DFT results

When substitutional Pt on the Hf site (Pt(Hf)) in hafnium zirconate (Pc) (polar orthorhombic phase, Hf and Zr in alternate (001) planes, charge -3, spin 1/2, about C1 symmetry, nucleus: Zr with 7 O at 2.02 to 2.33 Å and 1 Pt at 2.77 Å, 2.77 Å from the atom with the most spin) is calculated with PBEsol on HSE06 geometries (remark: this charge is never the stable one), the atomic spin population (Voronoi partitioning) is 0.009 electrons. When the P-B pair (P(Si)–B(Si)) in sinoite (disilicon dinitride oxide) (charge +1, spin 1/2, about C1 symmetry, nucleus: Si with 1 O at 1.61 Å and 3 N at 1.70 to 1.82 Å, 1.82 Å from the atom with the most spin) is calculated with PBEsol on HSE06 geometries (remark: not fully relaxed), the atomic spin population (Voronoi partitioning) is -0.003 electrons. We ran DD-PBE0 on HSE06 geometries on substitutional Ir on the Ti site (Ir(Ti)) in rutile (titanium(IV) oxide) (charge +3, spin 1, about D2h symmetry, nucleus: Ti with 6 O at 1.84 to 2.10 Å, 3.08 Å from the atom with the most spin, mean of 2 alike) (remark: the ground state is unsure) and found that its atomic spin population (Voronoi partitioning) is 0.005 electrons. When the Si-Mn pair (Si(Ga)–Mn(Ga)) in gallium mononitride (charge +1, spin 2, about Cs symmetry, nucleus: Mn with 4 N at 1.94 to 2.09 Å, part of the defect and with the most spin) is calculated with PBEsol on HSE06 geometries, the atomic spin population (Voronoi partitioning) is 3.572 electrons.